First-principles data

At the HSE06 on r²SCAN+rVV10 geometries level, polar orthorhombic Hf0.5Zr0.5O2 (space group Pca2₁) (film orientation (001), +3% biaxial strain, Hf16Zr16O64 simulation cell, one quasi-random structure) (remark: not checked against measurements) shows a calculated VBM–CBM gap of 5.71 eV.
At the LDA level, a 3-layer WSe2 slab with the stacking sequence AbA BcB CaC (site order: bottom to top, uppercase = anion) (remark: not checked against measurements) shows a calculated VBM–CBM gap of 1.09 eV.
According to r²SCAN+rVV10, the 180° domain wall on (100) in polar orthorhombic (Pca21) HfO2 (under a biaxial strain of -1% in the two directions perpendicular to the polar axis, with the tetragonal pattern kept and the polar layers in register) (remark: not checked against measurements) has a calculated VBM–CBM gap (of a single domain, on the supercell's k-mesh) of 4.99 eV, a calculated VBM–CBM gap (with the walls, on the supercell's k-mesh) of 4.80 eV, an E_VBM − E_VBM(single domain) of 0.08 eV and a CBM relative to the single-domain CBM of -0.11 eV.
At the HSE06 on r²SCAN+rVV10 geometries level, polar orthorhombic (Pca21) HfO2 with Ti on 6.25% of the cation sites ((111) film at -3% biaxial strain, one quasi-random Hf30Ti2O64 cell, uniform polarization reversal through the tetragonal structure) shows a calculated VBM–CBM gap (at the transition state) of 4.62 eV.
According to HSE06 on r²SCAN+rVV10 geometries, (Ca, Si) co-doped layered hexagonal GaN with 16.7% Ca and 16.7% Si on the cation sites, layers held flat (fully relaxed, single Ga32Ca8Si8N48 SQS) (remark: this method missed its lab check) has a calculated VBM–CBM gap (counting any defect levels) of 2.19 eV.
At the PBEsol level, polar o-HfO2 with 9.38% of the cations replaced by Zn and 4.69% of the O sites left vacant as compensation (fully relaxed, single Hf29Zn3O61 SQS) (remark: not checked against measurements) shows a calculated VBM–CBM gap (counting any defect levels) of 3.38 eV.
At the HSE06 on r²SCAN+rVV10 geometries level, rutile TiO2 ((111) film coherently strained to RuO2, space group C2/m) (remark: not checked against measurements) shows a calculated VBM–CBM gap of 3.47 eV.
At the HSE06 level, polar o-Hf0.5Zr0.5O2 with 6.25% of the cations replaced by B and 1.56% of the O sites left vacant as compensation (fully relaxed, single Hf15Zr15B2O63 SQS) (remark: not checked against measurements) shows a calculated VBM–CBM gap (counting any defect levels) of 5.42 eV.
According to HSE06 on r²SCAN+rVV10 geometries, non-polar orthorhombic (Pbcn) HfO2 with Si on 6.25% of the cation sites (clamped to the polar phase's (001) plane at -1% biaxial strain, in its own lowest orientation, one quasi-random Hf30Si2O64 cell) (remark: not checked against measurements) has a calculated VBM–CBM gap (counting any defect levels) of 6.09 eV.
According to HSE06 on r²SCAN+rVV10 geometries, rock-salt GaN doped with 33.3 at.% Er (cation basis) (fully relaxed, single Ga32Er16N48 SQS) (remark: this method missed its lab check; 4f levels left out) has a calculated VBM–CBM gap (counting any defect levels) of 2.58 eV.
According to r2SCAN, an α-In2Se3-structured Ga2S3 single layer (under +4% biaxial strain, relaxed from a polar initial structure, fourfold-coordinated metal at the bottom and sixfold-coordinated metal on top) (remark: not checked against measurements; another form is lower than the polar one) has a calculated VBM–CBM gap of 1.81 eV.
According to HSE06 on r²SCAN+rVV10 geometries, (Ca, Ti)-codoped w-GaN with Ca on 16.7% and Ti on 16.7% of cation sites (0 GPa, one Ga32Ca8Ti8N48 quasirandom supercell, spatially uniform +P to −P switching through P6_3/mmc) has a calculated VBM–CBM gap (at the transition state) of 2.00 eV.
At the LDA level, anatase-type TiO2 containing 1 oxygen vacancy and 2 Ti-site Lu for every 8 formula units (lowest-energy configuration found, zero stress, space group P1) (remark: not checked against measurements; the anatase cell is probably only metastable; the anatase cell is partly reconstructed; 4f levels left out) shows a calculated VBM–CBM gap of 2.86 eV.
At the HSE06 on r²SCAN+rVV10 geometries level, the 180° domain wall on (10-10) in wurtzite CdS (the zigzag inversion boundary IDB*, at +3% biaxial strain across the polar axis) (remark: not checked against measurements; small changes of the gap are unreliable) shows a calculated VBM–CBM gap (of a single domain, on the supercell's k-mesh) of 2.05 eV, a calculated VBM–CBM gap (with the walls, on the supercell's k-mesh) of 2.05 eV, an E_VBM − E_VBM(single domain) of 0.02 eV and a CBM relative to the single-domain CBM of 0.01 eV.
According to HSE06 on r²SCAN+rVV10 geometries, m-phase ZrO2 (P21/c) with a germanium content of 6.25% of all cations (in-plane lattice fixed to the polar phase's (111) plane at -2% biaxial strain, most stable orientation of this phase, one Zr30Ge2O64 special quasirandom structure) (remark: not checked against measurements; the monoclinic phase is strongly distorted) has a calculated VBM–CBM gap (counting any defect levels) of 5.61 eV.
According to r²SCAN+rVV10, a periodic stack of TiO2 and ZrO2 (100) layers sharing one rutile lattice (2 and 1 cation planes in turn, stress-free, space group Pnn2) (remark: not checked against measurements; the rutile cell can't hold a distortion that may lower it) has a calculated VBM–CBM gap of 2.58 eV.
According to HSE06 on r²SCAN+rVV10 geometries, wurtzite AlN with La on 33.3% of the cation sites ((0001) film at 0% biaxial strain, one quasi-random Al32La16N48 cell) (remark: this method missed its lab check) has a calculated VBM–CBM gap (counting any defect levels) of 2.90 eV.
At the PBEsol level, Ruddlesden-Popper Sr3Ti2O7 ((001) film at 0% biaxial strain, space group I4/mmm) (remark: not checked against measurements) shows a calculated VBM–CBM gap of 1.92 eV.
At the r2SCAN level, HfO2:Y (tetragonal P42/nmc, 12.5 cat.% Y, compensating V_O at 3.12% of O sites, dopants sequentially filling adjacent cation planes ⊥ polar-phase c axis) (Hf28Y4O62 supercell, zero stress) (remark: not checked against measurements; the tetragonal cell is distorted, and is tetragonal only on average) shows a calculated VBM–CBM gap (counting any defect levels) of 4.81 eV.
At the r2SCAN level, La,Ta-codoped polar orthorhombic Hf0.5Zr0.5O2 (Pca2₁) with 3.12% La and 3.12% Ta on the cation sites (fully relaxed, single Hf15Zr15LaTaO64 SQS) (remark: not checked against measurements) shows a calculated VBM–CBM gap (counting any defect levels) of 4.19 eV.
At the HSE06 on r²SCAN+rVV10 geometries level, the (21-30)-oriented 180° domain wall in AlN with the wurtzite structure (kinked IDB*, kink spacing 2½ cells, migrating by kink motion, +1% biaxial strain perpendicular to the polar axis) (remark: not checked against measurements; small changes of the gap are unreliable) shows a calculated VBM–CBM gap (of a single domain, on the supercell's k-mesh) of 5.41 eV, a calculated VBM–CBM gap (with the walls, on the supercell's k-mesh) of 5.30 eV, an E_VBM − E_VBM(single domain) of 0.09 eV and a CBM relative to the single-domain CBM of -0.02 eV.
According to HSE06 on r²SCAN+rVV10 geometries, Ti-site co-substituted α-PbO2-type TiO2 (1 Y + 1 Sb, 8-f.u. cell) (lowest-energy configuration found, zero stress, space group C2) (remark: not checked against measurements; the α-PbO2-type cell's phonons weren't tested) has a calculated VBM–CBM gap of 3.94 eV.
At the r2SCAN level, P42/nmc-phase HfO2 whose cation sites are 6.25% Al and whose O sites are 1.56% vacant, the vacancies compensating the dopant (in-plane lattice fixed to the polar phase's (111) plane at -2% biaxial strain, most stable orientation of this phase, one Hf30Al2O63 special quasirandom structure) (remark: not checked against measurements; the tetragonal cell is distorted, and is tetragonal only on average) shows a calculated VBM–CBM gap (counting any defect levels) of 4.73 eV.
According to DD-PBE0 on r²SCAN+rVV10 geometries, a rutile TiO2 supercell (8 formula units) with 1 Ge substituting for Ti ((110)-oriented film, in-plane lattice constants fixed to those of IrO2, space group Cm (No. 8)) (remark: not checked against measurements; for one orientation of the dopants) has a calculated VBM–CBM gap of 3.20 eV.